Computed values

Formula  Space group  Case  Functional  Result
Zr3Pt3Sb4  I-43d, cubic  Ga atom occupying a Sb lattice site (GaSb)  the study of a defect (r2SCAN, against HSE06's band edges)  defect formation energy at mid-gap under the most favorable growth conditions 0.75 eV
AgCu2SbSe4  I-42m, tetragonal  Zn interstitial (Zn_i)  the study of a defect (r2SCAN, against HSE06's band edges)  defect formation energy at mid-gap under the most favorable growth conditions 1.73 eV; energy to form the interstitial from its elemental reservoir at a mid-gap Fermi level 0.29 eV
BaBi2O6  P-31m, trigonal  Bi monovacancy (VBi)  the study of a defect (r2SCAN, against HSE06's band edges)  defect formation energy at mid-gap under the most favorable growth conditions 3.24 eV
Cs2In2Sb3  P21/c  interstitial N  the study of a defect (r2SCAN+rVV10, against HSE06's band edges)  defect formation energy at mid-gap under the most favorable growth conditions 2.70 eV; energy to form the interstitial from its elemental reservoir at a mid-gap Fermi level 1.67 eV